{"formula": "the gas-phase dissociative ionization e⁻ + AlBr → Al + Br⁺ + 2 e⁻", "xc": "r2SCAN-D4//ωB97X-D3(BJ)", "remark": "not checked against measurements", "thermochemical reaction threshold ΔE(0 K) [eV]": 16.31}